Calculated properties

Crystal & Symmetry & Case & Method & Remark & Result \\
\hline
silicon carbide & F$\bar{4}$3m, no. 216 & strained along the (111) plane normal, no lateral cell relaxation & DFT (r2SCAN) & on a k-mesh that may miss the band edges & calculated band gap at 0% tensile strain 1.72 eV; calculated band gap at 1.2% tensile strain 1.69 eV; calculated band gap at 3% tensile strain 1.63 eV; calculated band gap at 6% tensile strain 1.54 eV; calculated band gap at 9% tensile strain 1.47 eV; calculated band gap at 12% tensile strain 1.46 eV \\
zirconium dioxide & P2$_1$/c, no. 14 & decohesion between adjacent (010) planes, monoclinic baddeleyite phase, a < b < c, β = 99°, cleaved between atomic layers 0.08 Å apart, both surfaces O-terminated & DFT (r2SCAN) & on a k-mesh that may miss the band edges & calculated E$_g$ with the two halves rigidly pulled apart by 0.15 Å 4.04 eV; calculated E$_g$ with the two halves rigidly pulled apart by 0.3 Å 3.83 eV; calculated E$_g$ with the two halves rigidly pulled apart by 0.45 Å 3.56 eV; calculated E$_g$ with the two halves rigidly pulled apart by 0.56 Å 3.37 eV; calculated E$_g$ with the two halves rigidly pulled apart by 0.6 Å 3.31 eV; calculated E$_g$ with the two halves rigidly pulled apart by 0.8 Å 3.04 eV \\
silica & P4$_1$2$_1$2, no. 92 & decohesion between adjacent (101) planes, α-cristobalite structure, cut between atomic planes 0.43 Å apart, with O outermost on both sides & DFT (r2SCAN) & on a k-mesh that may miss the band edges & calculated E$_g$ with the two halves rigidly pulled apart by 0.15 Å 6.28 eV; calculated E$_g$ with the two halves rigidly pulled apart by 0.3 Å 6.02 eV; calculated E$_g$ with the two halves rigidly pulled apart by 0.45 Å 5.51 eV; calculated E$_g$ with the two halves rigidly pulled apart by 0.6 Å 4.74 eV; calculated E$_g$ with the two halves rigidly pulled apart by 0.8 Å 3.59 eV; calculated E$_g$ with the two halves rigidly pulled apart by 1.05 Å 2.33 eV \\